AlN [F-43m], neutral Al vacancy, 54-atom cell by optB88-vdW → net spin moment of the cell 3.001 μB, largest spin moment on one atom 0.423 μB
SiGe5N8 [I-4], Ga_Ge (site 2 of 2), 10% Ga by DFT-PBE → net spin moment of the cell 0.999 μB, largest spin moment on one atom 0.070 μB
Sn3PtSe8 [P-3m1], V_Se× (site 3 of 4), 36-atom cell by DFT (LDA) (remark: doubtful) → net spin moment of the cell 0.004 μB
8H-ZnS, V_Zn× (site 2 of 4), 48-atom cell by DFT-PBEsol (remark: doubtful: the moment doesn't fit the electron count, so bands are partly filled on this k-mesh) → net spin moment of the cell 0.819 μB, largest spin moment on one atom 0.089 μB
tetragonal perovskite PbTiO3, Sb_Ti, under +2% of biaxial strain in the (001) plane, 1 in 8 by PBE+rVV10L (remark: doubtful) → net spin moment of the cell 0.111 μB, largest spin moment on one atom 0.033 μB
RbSbF6 [R-3], neutral F vacancy, 24-atom cell by DFT-PBEsol → net spin moment of the cell 1 μB, largest spin moment on one atom 0.272 μB
MgCd4ZnTe6 [Cm], Sb_Cd (site 4 of 4), 1 in 12 by revPBE → net spin moment of the cell 1 μB, largest spin moment on one atom 0.624 μB
LiOH [P4/nmm], Pb_Li, under -1% of biaxial strain in the (001) plane, 1 in 8 by SCAN → net spin moment of the cell 1 μB, largest spin moment on one atom 0.363 μB
Co3O4 [Fd-3m], Zn substituting for Co (4-fold site), 1 in 12 by DFT-PBEsol → net spin moment of the cell 3 μB, largest spin moment on one atom 2.217 μB
BeZnO2 [P3m1], Cu_Be, 1 in 9 by DFT-PBE → net spin moment of the cell 1 μB, largest spin moment on one atom 0.550 μB
tetragonal spinel LiZnNbO4 [P4322], W substituting for Nb, 1 in 4 by DFT (LDA) (remark: doubtful) → net spin moment of the cell 0.099 μB, largest spin moment on one atom 0.046 μB
Ga4Se3S [P3m1], Zn_Ga (site 3 of 4), under -2.4% of biaxial strain in the (0001) plane, 1 in 16 by PBE+D3(BJ) (remark: doubtful: the moment doesn't fit the electron count, so bands are partly filled on this k-mesh) → net spin moment of the cell 0.554 μB, largest spin moment on one atom 0.025 μB
ZnV2O6 [C2], H_i×, 36-atom cell by DFT-PBE → net spin moment of the cell 1 μB
CuCo2BiO4 [P-1], Mn_Cu, 1 in 4 by DFT-HSE06 → net spin moment of the cell 3.916 μB, largest spin moment on one atom 3.634 μB
GeSiO4 [Cc], Al_Si, 25% Al by DFT-PBE → net spin moment of the cell 1 μB, largest spin moment on one atom 0.159 μB
SnGe3 [P6_3mc], V_Ge× (next to 3 Ge and 1 Sn), 32-atom cell by DFT-PBE → net spin moment of the cell 0.001 μB, largest spin moment on one atom 0.000 μB
MnPS3 [C2/m], neutral H interstitial, 30-atom cell by rev-vdW-DF2 (remark: doubtful) → net spin moment of the cell 0.012 μB, largest spin moment on one atom 4.085 μB
half-Heusler AuMnSn, V_Au×, 24-atom cell by DFT-r2SCAN (remark: doubtful) → net spin moment of the cell 33.53 μB
Pb2ZrTiO6 [P4mm], Al substituting for Pb, 1 in 6 by DFT-r2SCAN → net spin moment of the cell 1 μB, largest spin moment on one atom 0.271 μB
phenacite-type Ge3N4, Ge_N× (site 2 of 2), 28-atom cell by DFT (LDA) (remark: doubtful) → net spin moment of the cell 0.500 μB, largest spin moment on one atom 0.376 μB
monoclinic La2SiO5, Sb_Si, 1 in 4 by r2SCAN+rVV10 → net spin moment of the cell 1 μB, largest spin moment on one atom 0.245 μB
SrTiO3 [P4/mmm], N_O (site 2 of 2), under +1% of biaxial strain in the (001) plane, 16.7% N by AM05 → net spin moment of the cell 0.944 μB, largest spin moment on one atom 0.555 μB
alpha-cristobalite SiO2, Ga_Si, 25% Ga by SCAN → net spin moment of the cell 1 μB, largest spin moment on one atom 0.164 μB
Cd2Zn3O5 [Cm], N_O (site 2 of 5), 1 in 15 by WC → net spin moment of the cell 1.005 μB, largest spin moment on one atom 0.601 μB
GeSi5N8 [I-4], V_N× (next to 3 Si), 28-atom cell by PBE+D3 → net spin moment of the cell 1 μB, largest spin moment on one atom 0.470 μB
BiRuAl2O6 [R3], Mn_Al (site 2 of 2), 12.5% Mn by TPSS → net spin moment of the cell 6.017 μB, largest spin moment on one atom 2.618 μB
otavite (CdCO3), B_C, 25% B by PBE+D3(BJ) (remark: doubtful) → net spin moment of the cell 0.440 μB, largest spin moment on one atom 0.170 μB
Ge3Si3N8 [Pm], neutral Si vacancy (site 3 of 3), 28-atom cell by DFT-r2SCAN → net spin moment of the cell 4 μB
SnGeSi2O8 [Cmmm], V_Si×, 24-atom cell by DFT-PBE → net spin moment of the cell 3.969 μB, largest spin moment on one atom 0.372 μB
Li4PH [C2/c], C substituting for P, 1 in 4 by SCAN → net spin moment of the cell 1 μB, largest spin moment on one atom 0.229 μB
CdZn5O6 [P3m1], Fe substituting for Zn (site 1 of 5), 1 in 15 by DFT-PBEsol (remark: doubtful: the moment doesn't fit the electron count, so bands are partly filled on this k-mesh) → net spin moment of the cell 4.6 μB, largest spin moment on one atom 3.848 μB
GaAl7As8 [P-4m2], Si_Al (site 3 of 3), 1 in 14 by AM05 (remark: doubtful) → net spin moment of the cell 0.001 μB, largest spin moment on one atom 0.000 μB